| compound | space group | system | functional | remark | result |
|---|---|---|---|---|---|
| scheelite-type yttrium orthovanadate | - | substitutional Co on the vanadium site, 1 in every 4 substituted | DFT-PBEsol | - | M$_{tot}$ per cell 4 μ_B; maximum local spin moment 2.216 μ_B |
| Sr2TeI2 | P-3m1 | Sb substituting for Te, 1 in 7 | MS0 | - | M$_{tot}$ per cell 1.003 μ_B; maximum local spin moment 0.257 μ_B |
| LiSc$_{2}$NbO$_{6}$ | R3 | substitutional Ti on the Nb site, 1 in every 4 substituted | DFT-PBEsol | - | M$_{tot}$ per cell 1 μ_B |
| Cd$_{6}$ZnS$_{4}$Se$_{3}$ | R3m | neutral Cd vacancy (site 4 of 6), supercell size: 42 atoms | rVV10 | doubtful: the moment doesn't fit the electron count, so bands are partly filled on this k-mesh | M$_{tot}$ per cell 0.665 μ_B; maximum local spin moment 0.079 μ_B |